r²SCAN predicts that amorphous Mg0.7Dy0.3O1.15 on GaN (remark: a learned potential made the glass) has a mass density of the insulator of 5.040 g/cm³ and an insulator ε∞ of 3.250.

r²SCAN gives amorphous Ba0.7Zr0.3O1.3 on GaN (remark: a learned potential made the glass) a mass density of the insulator of 5.016 g/cm³ and an insulator ε∞ of 3.474.

r²SCAN predicts that In0.6Hf0.4O1.7 on a GaN substrate (remark: a learned potential made the glass) has a mass density of the insulator of 7.683 g/cm³ and an insulator ε∞ of 4.185.

r²SCAN predicts that Y0.6Mg0.4O0.79N0.34 on a 4H-SiC substrate (remark: a learned potential made the glass) has a mass density of the insulator of 4.323 g/cm³ and an insulator ε∞ of 4.322.

r²SCAN gives Si0.6Al0.4O0.4N0.93 on a 4H-SiC substrate (remark: a learned potential made the glass) a mass density of the insulator of 2.749 g/cm³ and an insulator ε∞ of 3.464.

r²SCAN predicts that amorphous Si0.6Ti0.4O2 on 4H-SiC (remark: a learned potential made the glass) has a mass density of the insulator of 2.410 g/cm³ and an insulator ε∞ of 2.713.

r²SCAN gives Hf0.5Sr0.5O1.29N0.14 on a GaN substrate (remark: a learned potential made the glass) a mass density of the insulator of 6.422 g/cm³ and an insulator ε∞ of 3.616.

r²SCAN gives TaN0.65O1.52 on a 1L-WS2 substrate (remark: a learned potential made the glass; this method failed its lab check) a mass density of the insulator of 7.720 g/cm³ and an insulator ε∞ of 5.346.

r²SCAN predicts that TaN0.45O1.82 on a Si substrate (remark: a learned potential made the glass; this method failed its lab check) has a mass density of the insulator of 7.367 g/cm³ and an insulator ε∞ of 4.704.

r²SCAN predicts that amorphous Ga0.6Ta0.4O1.16N0.5 on GaN (remark: a learned potential made the glass) has a mass density of the insulator of 6.420 g/cm³ and an insulator ε∞ of 4.376.

r²SCAN predicts that Tm0.8Si0.2O1.37N0.15 on a 4H-SiC substrate (remark: a learned potential made the glass) has a mass density of the insulator of 7.822 g/cm³ and an insulator ε∞ of 3.619.

r²SCAN predicts that Si0.7Y0.3O1.13N0.48 on a GaN substrate (remark: a learned potential made the glass) has a mass density of the insulator of 3.370 g/cm³ and an insulator ε∞ of 3.157.

r²SCAN predicts that Ga2Si2O7 on an InGaAs2 substrate (remark: a learned potential made the glass; this method failed its lab check) has a mass density of the insulator of 3.171 g/cm³ and an insulator ε∞ of 2.478.

r²SCAN predicts that BN0.6O0.6 on a GaN substrate (remark: a learned potential made the glass) has a mass density of the insulator of 1.727 g/cm³ and an insulator ε∞ of 2.635.

r²SCAN predicts that Al0.6B0.4O0.33N0.78 on a Si substrate (remark: a learned potential made the glass; this method failed its lab check) has a mass density of the insulator of 2.489 g/cm³ and an insulator ε∞ of 3.392.

r²SCAN gives Ta0.8Y0.2O2.3 on a GaN substrate (remark: a learned potential made the glass) a mass density of the insulator of 7.007 g/cm³ and an insulator ε∞ of 3.989.

r²SCAN predicts that Ga2O3 on a 4H-SiC substrate (remark: a learned potential made the glass) has a mass density of the insulator of 4.987 g/cm³ and an insulator ε∞ of 3.396.

r²SCAN predicts that Si0.6Al0.4N1.2 on a GaN substrate (remark: a learned potential made the glass) has a mass density of the insulator of 2.761 g/cm³ and an insulator ε∞ of 3.922.

r²SCAN predicts that In0.8Si0.2O1.6 on a GaN substrate (remark: a learned potential made the glass) has a mass density of the insulator of 5.724 g/cm³ and an insulator ε∞ of 3.761.

r²SCAN predicts that Ta0.9Si0.1O2.45 on a 4H-SiC substrate (remark: a learned potential made the glass) has a mass density of the insulator of 6.318 g/cm³ and an insulator ε∞ of 3.670.

r²SCAN gives Hf0.7Al0.3O1.85 on a 4H-SiC substrate (remark: a learned potential made the glass) a mass density of the insulator of 7.587 g/cm³ and an insulator ε∞ of 3.760.

r²SCAN gives Ga0.7Al0.3O1.5 on a Ge substrate (remark: a learned potential made the glass; this method failed its lab check) a mass density of the insulator of 4.323 g/cm³ and an insulator ε∞ of 3.113.

r²SCAN gives In0.6Si0.4O1.7 on a 4H-SiC substrate (remark: a learned potential made the glass) a mass density of the insulator of 4.843 g/cm³ and an insulator ε∞ of 3.234.

r²SCAN gives Dy0.7Hf0.3O1.65 on a 1L-MoS2 substrate (remark: a learned potential made the glass; this method failed its lab check) a mass density of the insulator of 8.387 g/cm³ and an insulator ε∞ of 3.843.